DFT results

calcium-doped ZrO2, antipolar orthorhombic phase (Pbca), 3.12% of cation sites doped, 1.56% of oxygen sites vacant as compensation, clamped to the polar phase's (001) plane at -3% biaxial strain, in its own lowest orientation, one quasi-random Zr31CaO63 cell / r²SCAN+rVV10 / mean q_B(Ca) 1.58 e / mean q_B(Zr) 2.68 e / mean q_B(O) -1.34 e
polar Pca2₁ HfO2 containing Ca on 3.12% of cation sites together with compensating O-site vacancies on 1.56% of O sites, clamped to the polar phase's (111) plane at +1% biaxial strain, in its own lowest orientation, one quasi-random Hf31CaO63 cell / r²SCAN+rVV10 / mean q_B(Ca) 1.58 e / mean q_B(Hf) 2.73 e / mean q_B(O) -1.37 e
Hf0.5Zr0.5O2:Ca (3.12 cat%) in the monoclinic P21/c phase with compensating V_O on 1.56% of sites, clamped to the polar phase's (001) plane at 0% biaxial strain, in its own lowest orientation, one quasi-random Zr16Hf15CaO63 cell / r²SCAN+rVV10 / mean q_B(Ca) 1.57 e / mean q_B(Hf) 2.72 e / mean q_B(Zr) 2.68 e / mean q_B(O) -1.35 e